First-principles data

At the r2SCAN+D4 level, K_Sr in brownmillerite-type Sr2In2O5 (x_K = 12.5%) (remark: doubtful: the moment doesn't fit the electron count, so bands are partly filled on this k-mesh) shows a total spin moment m_s of the cell of 0.667 μ_B and a highest spin magnetic moment among all atomic sites of 0.109 μ_B. According to hybrid DFT (HSE06), the (11-20) surface of Pb3Se2Te (P-3m1) (4.4 Å film) has an E_vac − E_VBM of 5.18 eV. At the DFT (r2SCAN) level, W_La in rhombohedral LaCuO3 (1 of 8 replaced) (remark: doubtful) shows a substitution energy of 3.24 eV. According to hybrid DFT (HSE06), neutral V_Ni in PdNiCuIn2 (P3m1, #156) (30-atom host supercell, chemical potentials taken from the elemental phases) (remark: doubtful: it includes the strain energy of another functional's geometry) has a ΔE_f of 0.08 eV.